Computed values

| compound | symmetry | system | theory | remark | result |
|---|---|---|---|---|---|
| AgNiS2(11-20) surface | P63/mmc, No. 194 | 5.0 Å thick film | SG4 | doubtful: it includes the strain energy of another functional's geometry | surface energy 0.58 J/m2 |
| Pd2Au | I4/mmm, No. 139 | - | PBEsol | - | density of states within about 0.4 eV of the Fermi level 1.238 states/eV per atom |
| ordered GaP0.25As0.5Sb0.25 | I-4, No. 82 | - | PBEsol | - | hole mass (harmonic mean over directions) 0.080 m_e |
| Ca2ZnGa4Al3 | P-4m2 | Sn substituting for Zn, 1 in 4 | r2SCAN | - | lattice constant a 4.309 Å; lattice constant c 10.85 Å; mean distance from the doped site to its 4 nearest neighbours 2.748 Å; change in volume per atom 1.964 % |
| LaCuO3 | R-3c, No. 167 | point defect Ga_Cu, 1/8 substitution | r2SCAN+SOC | - | density of states within about 0.4 eV of the Fermi level 0.259 states/eV per atom |
| Hf2CrSi2(100) surface | P4/mbm, No. 127 | 9.6 Å thick film | PBEsol | - | work function 3.89 eV |
| InGaNAs(010) surface | Cm, No. 8 | 9.2 Å thick film | PBEsol | - | ionization energy 4.51 eV |
| Y2Te3 | Fddd | Sc substituting for Y (site 1 of 2), 1 in 16 | HSE06 | - | calculated widest gap near the Fermi level 1.251 eV; calculated gap between filled and empty levels 1.251 eV |
| Ti2PSe2 | R-3m, No. 166 | - | rVV10 | - | volume 19.6 Å³/atom |
| FeCo3Ni3 | P63/m | neutral Co vacancy, 28-atom cell, from the pure elements | HSE06 | doubtful: it includes the strain energy of another functional's geometry | defect formation energy 1.41 eV |
| CsHgFCl2 | P21/m, No. 11 | point defect O_F, 1/6 substitution | r2SCAN | doubtful: two programs disagree under PBEsol | largest spin moment on one atom 0.845 μB |
| Ta10CoIr | C2/m | - | PBEsol | doubtful: it relaxed to a cell whose proportions differ from the given one's by over 8% | density of states within about 0.4 eV of the Fermi level 0.751 states/eV per atom; spin polarisation near the Fermi level 2.58 %; largest spin moment on one atom 0.661 μB; energy of mixing from Ta5Ir and Ta5Co in the Cmmm structure 4.070 meV/atom |
| HfCoP | Pnma, No. 62 | point defect Vac_P^×, 24-atom cell, μ_i = μ_i(pure element) | HSE06 | - | defect formation energy 4.69 eV |
| CV2 | P-3m1 | - | vdW-DF | - | density of states within about 0.4 eV of the Fermi level 0.629 states/eV per atom |
| AuSn2Bi | R-3m | - | PBEsol | - | lowest optical phonon at the zone centre (negative if imaginary) 49.82 cm⁻¹ |
| Na3Ba3AsSb2(10-10) surface | P-62m, No. 189 | 14.4 Å thick film | BEEF-vdW | - | calculated band gap 0.45 eV |
| HfTiGe | P4/nmm, No. 129 | point defect Vac_Ge^×, calculated in a cell of 24 atoms | r2SCAN | - | mean outward shift of the defect site's first shell of neighbours -0.010 Å; largest shift of a host atom 0.106 Å |
| Ca2Pt3Zn | R-3m, No. 166 | point defect Vac_Ca^×, calculated in a cell of 24 atoms | optB88-vdW | - | density of states within about 0.4 eV of the Fermi level 0.406 states/eV per atom |
| CsMnAs | P4/nmm | Li substituting for Mn, 1 in 8 | HSE06 | - | largest spin moment on one atom 4.153 μB |
| ScRuGa5 | P4/mmm, No. 123 | point defect Vac_Sc^×, calculated in a cell of 28 atoms | r2SCAN | - | mean outward shift of the defect site's first shell of neighbours -0.064 Å; largest shift of a host atom 0.102 Å |
| HfNiSi3 | Cmmm | (010) surface, 10.1 Å film | PET-OMat-S (machine-learned potential) | - | surface energy 1.57 J/m2 |
| Sc3SiS2 | Immm, No. 71 | point defect H_i^×, 30-atom cell, μ_i = μ_i(pure element) | SevenNet-l3i5 (machine-learned potential) | - | defect formation energy 0.36 eV |
| YRh4Ga2Al | R-3m, No. 166 | - | BEEF-vdW | - | density of states within about 0.4 eV of the Fermi level 0.296 states/eV per atom |
| Ti2IrRh(001) surface | Cmcm, No. 63 | 4.3 Å thick film | PET-MAD-S 1.6 (machine-learned potential) | - | surface energy 2.13 J/m2 |